Computed values

ferroelectric orthorhombic HfO₂, F_O-Sc_Hf complex, charge -1, spin 1/2, on the O site with 3 Hf at a mean 2.10 Å, about C1 symmetry, nucleus: Hf with 7 O at 2.06 to 2.25 Å, 3.44 Å from the atom with the most spin by HSE (remark: hardly checked against measurements for such a metal; this charge is never the stable one; the electron may be partly the host's own; the orbital term is left out, and may be large; the isotropic part lacks core polarization) -> ¹⁷⁷Hf Fermi contact hyperfine interaction -9.39 MHz, ¹⁷⁷Hf anisotropic hyperfine parameter b (A∥ = a + 2b) 1.83 MHz